PBEsol (partly with r2SCAN force constants) + T-matrix and Boltzmann transport predicts that Ir at the Si position in β-carborundum (charge state +1, free-carrier scattering neglected) (remark: the same calculation in r2SCAN missed its lab check on dopants that give free carriers; the defect's scattering is probably a little low; from a small supercell, whose images affect the defect strongly) has a concentration of defects at which the phonon thermal conductivity at room temperature falls by 10% of 1.8e+18 cm⁻³ and a concentration of defects at which the phonon thermal conductivity at room temperature falls by 50% of 3.9e+19 cm⁻³.
r2SCAN + T-matrix and Boltzmann transport gives substitutional Sn in diamond (carbon) (zero net charge) (remark: this method missed its lab check) a concentration of defects at which the phonon thermal conductivity at room temperature falls by 10% of 1.1e+18 cm⁻³ and a concentration of defects at which the phonon thermal conductivity at room temperature falls by 50% of 1.7e+19 cm⁻³.
HSE06 (partly with r2SCAN force constants) + T-matrix and Boltzmann transport predicts that Si at the Ga position in zinc blende gallium monoarsenide (F$\bar{4}$3m, cubic) (charge state +1, free-carrier scattering neglected) (remark: the same calculation in r2SCAN missed its lab check on dopants that give free carriers; the defect's scattering is probably a little low) has a concentration of defects at which the phonon thermal conductivity at room temperature falls by 10% of 4.2e+19 cm⁻³ and a concentration of defects at which the phonon thermal conductivity at room temperature falls by 50% of 8.4e+20 cm⁻³.